First-principles data

the reaction 3 Al(CH3)3(g) + ZrI4(g) → ZrAl3(s) + 5/2 C2H6(g) + 4 CH3I(g) was studied in rev-vdW-DF2 (remark: this method missed its lab check, putting depositions too far uphill), where its E_elec(products) − E_elec(reactants) equals 1.48 eV, its Gibbs free energy of reaction at 200 °C and 1 bar partial pressure of each gas equals 1.18 eV, its Gibbs free energy of reaction at 300 °C and 1 bar partial pressure of each gas equals 1.08 eV and its Gibbs free energy of reaction at 400 °C and 1 bar partial pressure of each gas equals 0.99 eV.